First-principles data

a single Al adatom at a B step (with a triangular microfacet) of Ag(111) by DFT-PBEsol (remark: the same calculation in r2SCAN+rVV10 missed its lab check on barriers; the adatom is metastable, as it's lower once it enters or rearranges the surface) → terrace migration energy for hopping, upper terrace 0.051 eV, diffusion barrier for hopping along the lower step edge 0.294 eV, energy barrier for an adatom at the upper step edge to hop down to the lower terrace 0.460 eV, Ehrlich-Schwoebel (ES) barrier, hopping mechanism, as descent saddle minus terrace saddle 0.391 eV, energy barrier for an adatom at the upper step edge to descend by exchange with a step-edge atom 0.008 eV, Schwoebel barrier for exchange at the step edge (descent saddle less terrace saddle) -0.061 eV
TiN (100) surface, bare before adsorption, with 2.8 × 10¹⁴ I atoms/cm² adsorbed, reaction 1/2 I2(g) → I(surface), 0.71 nm^2 surface supercell by rev-vdW-DF2//r2SCAN+rVV10 (remark: not checked against measurements) → mean ΔE_rxn from zero up to this coverage -1.68 eV, mean energy change of the reaction on going from 1.4 nm⁻² to this coverage -1.55 eV
HfN (space group Fm-3m), C trapped at a vacancy of Hf, C next to 1 N, host N displaced off the lattice sites by DFT-r2SCAN → Bader charge on C -1.00 e, QTAIM atomic basin volume of C 9.0 Å3
amorphous In-Zn oxide (In:Zn = 1:2), O atom (bonded to 4 Zn; to 1 In and 4 Zn without the defect; 2.63 Å from the defect) at an O vacancy holding one H (charge -1; as H on metal; the missing O was bonded to 3 Zn; nearest metals Zn at 1.7 Å, Zn at 1.7 Å, Zn at 2.8 Å, Zn at 3.1 Å and In at 3.1 Å) by LAK on r2SCAN geometries (remark: such values missed their lab check; a learned potential made the glass; it may ionize in a larger cell; metals trap two of the electrons, and in HSE06 such forms are almost never as stable as charge +1; includes a lasting rearrangement of the glass; the sign means little, as η is near 1) → ¹⁷O C_Q 2.10 MHz